Computed values

formula & symmetry & case & theory & remark & result \\
\hline
trigonal PdAuNiSn$_{2}$ & No. 156 & - & PBEsol & - & bulk modulus B 124 GPa \\
Ta4VCN4 & P3m1 & - & PBEsol & - & ΔH$_{f}$ -1.11 eV/atom \\
Na2TlInF6 & R3 & - & LDA & doubtful & harmonic mean of the directional hole effective masses 3.261 m0 \\
monoclinic BiSb$_{3}$Se$_{6}$ & No. 8 & - & PET-OMAD-S+D3(BJ) (machine-learned potential) & - & mean atomic volume 25.8 Å³ per atom \\
cubic Cu$_{7}$Sn & No. 225 & - & MACE-MPA-0 (machine-learned potential) & - & lowest Γ-point phonon frequency excluding acoustic modes (imaginary reported as negative) 79.41 cm^-1 \\
hexagonal Ti$_{6}$InSi & No. 187 & - & MACE-MPA-0 (machine-learned potential) & - & ΔH$_{f}$ -0.27 eV/atom \\
Pd2Mg3 & P-3m1 & - & PBEsol & - & elastic stiffness coefficient c$_{33}$ 138.6 GPa; elastic stiffness coefficient c$_{44}$ 30.85 GPa; Poisson's ratio (Hill) 0.315; polycrystalline P-wave velocity 4.784 km/s; v$_{t}$ (polycrystal) 2.485 km/s; Debye temperature from elastic wave velocities 313.2 K \\
hexagonal Hf$_{2}$SiO & No. 194 & +1% biaxial strain in the (0001) plane & PBEsol & - & lowest Γ-point phonon frequency excluding acoustic modes (imaginary reported as negative) 60.51 cm^-1 \\
trigonal NiCuAl$_{2}$ & No. 156 & - & PBEsol & - & ΔH$_{f}$ -0.10 eV/atom \\
monoclinic SrZrAs$_{2}$O$_{8}$ & No. 12 & at 8 GPa & r2SCAN & without LO-TO splitting & ω$_{max}$(Γ) 958 cm^-1 \\
orthorhombic Ta$_{3}$Ir$_{2}$NiZnAl$_{2}$ & No. 38 & - & r2SCAN & - & density 13.57 g cm⁻³; mean nearest-neighbor separation 2.594 Å; unit-cell parameter a 2.922 Å; b 12.64 Å; cell length c 7.324 Å; average distance from the Ta site to its 13 nearest neighbors 2.834 Å \\
triclinic InB$_{3}$AsPSb$_{2}$ & No. 1 & - & AM05 & doubtful: it includes the strain energy of another functional's geometry & ΔH$_{f}$ 0.27 eV/atom \\
orthorhombic TiFe & No. 65 & - & r2SCAN & doubtful; without LO-TO splitting & ω$_{max}$(Γ) 292 cm^-1 \\
orthorhombic La$_{2}$ZnCd & No. 25 & on the lattice of La2ZnIn & r2SCAN & - & mean nearest-neighbor separation 3.278 Å; average distance from the Cd site to its 12 nearest neighbors 3.435 Å \\
wolframite-type GaTaO$_{4}$ & - & +1% uniaxial strain along [100], other dimensions held & PBEsol & - & strain energy per atom 1.021 meV per atom; σ$_{uniaxial}$ (tensile > 0) 3.073 GPa \\
orthorhombic Cs$_{3}$Au$_{2}$Br & No. 71 & - & LDA & - & ΔH$_{f}$ -0.73 eV/atom \\